Computed values

SnSi7 in Pmm2 by LDA -> calculated lowest direct band-gap energy E_dir 0.321 eV
TiPt₂S₃Se₃ in Cm, -1.5% equibiaxial strain in (001) by HSE06+D3(BJ) -> calculated lowest direct band-gap energy E_dir 1.214 eV
CsCu2BiCl6 in R-3 by HSE06 -> calculated lowest direct band-gap energy E_dir 3.534 eV
Te₂Se in P6₃mc, at a pressure of 6 GPa by HSE06+D3(BJ) (remark: doubtful: the gap is so narrow that the bands may be crossed or inverted) -> calculated lowest direct band-gap energy E_dir 0.284 eV
Sn2TaNbO7 in Cm, +3% uniaxial strain along [001] by DD-RSH-CAM -> calculated lowest direct band-gap energy E_dir 3.335 eV
LiAgCdSiSe₃Te in P1 by optB86b-vdW -> calculated lowest direct band-gap energy E_dir 0.927 eV
PGaSO₆ in P312 by HSE06 -> calculated lowest direct band-gap energy E_dir 2.053 eV
K₂BaTa₂O₇ in I4/mmm, fixed K₂SrTa₂O₇ cell by HSE03 -> calculated lowest direct band-gap energy E_dir 3.589 eV
MgCd₂BeSe₄ in Pm by PBEsol -> calculated lowest direct band-gap energy E_dir 1.268 eV
Al3P2Sb in I-4m2, -2% biaxial strain in the (001) plane by LDA -> calculated lowest direct band-gap energy E_dir 1.109 eV
Cd₅SSe₃Te in R3m, +1.2% axial strain in the [112̄0] direction by HSE06 -> calculated lowest direct band-gap energy E_dir 0.769 eV, E(ε) − E(0) 0.611 meV/atom, σ (uniaxial, tension positive) 0.554 GPa
ZnWN₂ in P6₃/mmc by MGGAC -> calculated lowest direct band-gap energy E_dir 1.907 eV